r2SCAN ΔSCF predicts that an O atom (neighbours Ga at 1.84 Å (which has 4 O), Zn at 1.89 Å (4 O), In at 2.12 Å (5 O); 2.64 Å from the defect) at interstitial H (charge -1; as H on metal; nearest metals Zn at 1.7 Å, In at 2.0 Å, In at 2.8 Å, Zn at 3.1 Å and Ga at 3.4 Å) in amorphous InGaZnO_x (In/Ga/Zn molar ratio 1/1/2) (remark: not checked against measurements; a learned potential made the glass; usually not the lowest form at this charge; without the cell's charged background, about 0.2 eV higher per unit of positive charge) has a core-level O 1s binding-energy shift (relative to its element's mean in the defect-free film) of -0.41 eV.
PBEsol ΔSCF on r2SCAN+rVV10 geometries gives an O atom (bonded to C, and to Ta of the surface) of intact adsorbed acetic acid on amorphous Ta2O5 with 4.7 OH per nm² (coverage 0.79 per nm²) (remark: not checked against measurements; one small patch, and a learned potential made the glass; the surface is metastable, as it has a lower form; at best metastable, as a reacted form is lower) a core-level O 1s binding-energy shift (relative to O bonded to C in gaseous AcOH) of -0.87 eV.
LAK ΔSCF on r2SCAN geometries predicts that an O atom (bonded to 1 B at 1.35 Å, 1 Zr at 1.97 Å and 1 Ti at 2.13 Å; bonded to the added B; 1.7 Å into the monoclinic ZrO2(010) from the electrode's outer plane) at interstitial B (1.2 Å outside the electrode's outer plane) in a stack of monoclinic ZrO2(010) between TiN(001) electrodes with 5.5 more O per nm² (remark: atoms' shifts narrowly missed their lab check; one small model of the interface; includes a wider rearrangement of the stack; the shift's zero is unsure by a few tenths of an eV) has a core-level O 1s binding-energy shift (relative to the mean line 3 to 5.5 Å from the metal in the monoclinic ZrO2(010) without the defect) of 1.26 eV.
LAK ΔSCF on r2SCAN geometries predicts that an O atom (neighbours Ga at 1.83 Å (which has 4 O), Ga at 1.90 Å (4 O), In at 2.13 Å (6 O)) in a-InGaO (In:Ga = 1:1) (defect-free, quenched sample 6) (remark: not checked against measurements; a learned potential made the glass) has a core-level O 1s binding-energy shift (relative to its element's mean in the defect-free film) of 0.15 eV.
PBEsol ΔSCF on r2SCAN geometries predicts that substitutional Ti on the La site (TiLa) in hexagonal lanthanum oxide (charge -1, atom: O with 1 Ti at 1.99 Å and 5 La at 2.67 to 3.13 Å, 2.0 Å from the defect) (remark: such values missed their lab check; the ground state's spin is unsure) has a core-level O 1s binding-energy shift (relative to the same site in the perfect crystal) of 0.43 eV and a core-level O 1s binding-energy shift (relative to the mean over O's sites in the perfect crystal) of 0.17 eV.
PBEsol ΔSCF on HSE06 geometries predicts that an O atom (bonded to 3 Hf at 1.97 to 2.26 Å; 5.0 Å from the defect's centre; 2.0 Å into the monoclinic HfO2 from the interface) at a regular Si atom (as a self-trapping site) (charge -2; 1.4 Å into the amorphous SiO2 from the interface) in a stack of HfO₂ (monoclinic, (001) orientation) on SiO₂ (amorphous) (remark: atoms' shifts narrowly missed their lab check; one small model of the interface; atoms move off their sites) has a core-level O 1s binding-energy shift (relative to the mean line inside the monoclinic HfO2 without the defect) of -1.16 eV, an initial-state part of the O 1s shift (relative to the mean line inside the monoclinic HfO2 without the defect) of -1.16 eV and a final-state (screening) part of the O 1s shift (relative to the mean line inside the monoclinic HfO2 without the defect) of 0.00 eV.
RPBE ΔSCF on r2SCAN+rVV10 geometries gives an O atom (bonded to H and C; donating an H bond to O) of intact adsorbed EtCOOH on (111) surface of iridium with 25% of its fcc hollows occupied by oxygen in a 2×2 superstructure (coverage 0.98 per nm²) (remark: not checked against measurements; at best metastable, as a reacted form is lower) a core-level O 1s binding-energy shift (relative to O bonded to H and C in gaseous EtCOOH, after adding the adsorbate-free surface's work function) of -1.29 eV.
r2SCAN ΔSCF predicts that substitutional Ir on the Ti site (IrTi) in rutile titanium dioxide (P4₂/mnm) (charge -1, atom: O with 2 Ti at 1.93 Å and 1 Ir at 2.00 Å, 2.0 Å from the defect) (remark: such values missed their lab check) has a core-level O 1s binding-energy shift (relative to the perfect crystal) of 0.31 eV, an initial-state part of the O 1s shift (relative to the perfect crystal) of 0.36 eV and a final-state (screening) part of the O 1s shift (relative to the perfect crystal) of -0.05 eV.